First-principles data

## C₄H₆Te₄ in P2₁/c
r²SCAN+D3(BJ) results
volume: 15 Å³/atom

## PbHg₃Te₄ in P4̄3m
r2SCAN meta-GGA results
volume: 39 Å³/atom

## RbBeSb in P6₃/mmc
r²SCAN+D4 results
volume: 30 Å³/atom

## Au₃SbO₄ in P4̄3n
r2SCAN meta-GGA results
volume: 15 Å³/atom

## ZrTaW₂C₄ in C2/m
MACE-MPA-0 (machine-learned potential) results
volume: 11 Å³/atom

## Al2Ni in I4/mcm
DFT (PBEsol) results
volume: 14 Å³/atom

## Ag2InSbSe4 in Ama2
r2SCAN meta-GGA results
volume: 29 Å³/atom

## CuZn₂AlTe₄ in Aem2
DFT (PBEsol) results
volume: 27 Å³/atom

## Ta₃Ru in P4/mmm, (001) in-plane biaxial strain of +1.5%
MACE-MPA-0 (machine-learned potential) results
volume: 17 Å³/atom

## Co4FePtNi12 in P-1, +1% uniaxial strain along [100]
r2SCAN meta-GGA results
volume: 11 Å³/atom

## ZrMn₆GaPb₅ in P6̄m2
SevenNet-0 (machine-learned potential) results
remark: not the ground state
volume: 19 Å³/atom

## MnZn₂ in P4/mmm
r2SCAN meta-GGA results
remark: not the ground state; doubtful
volume: 17 Å³/atom

## LaNi₂O₄ in I4₁/a
HSE06 hybrid DFT results
volume: 12 Å³/atom

## LuCrRh6 in P4/mmm
HSE06 hybrid DFT results
volume: 14 Å³/atom

## VCrB₂ in Amm2
PET-OMat-S (machine-learned potential) results
volume: 9 Å³/atom

## Y2TaN3O in Immm, at 10 GPa
r²SCAN+D3(BJ) results
volume: 13 Å³/atom